Q: What does DD-PBE0 on HSE06 geometries give for a hydrogen–platinum defect pair (H_{i}–Pt_{Si}) in c-Si (charge 0, spin 1/2, about Cs symmetry, nucleus: Si with 4 Si at 2.33 to 2.36 Å, 3.91 Å from the atom with the most spin, mean of 2 alike)?
A: The net spin on the atom (in its Voronoi cell) is 0.037 electrons.

Task: estimate the r2SCAN on HSE06 geometries result for B on C's site next to B on C's site in 4H-SiC (space group P63mc) (4H polytype, charge +1, spin 1/2, on the quasi-cubic site of C and the quasi-cubic site of C, about C1 symmetry, nucleus: Si with 3 C at 1.88 to 1.89 Å and 1 B at 1.97 Å, 1.97 Å from the atom with the most spin) (remark: probably depends on the cell's size).
Answer: net spin on the atom (in its Voronoi cell) 0.019 electrons